Calculated properties

At the HSE06 level, TiV2RuO6 [R3] shows a calculated band gap of 1.7 eV.
At the PET-MAD-S 1.6 (machine-learned potential) level, InGaPSb [#25] ((010) in-plane biaxial strain of +1.6%) shows a volume of 28 Å³ per atom.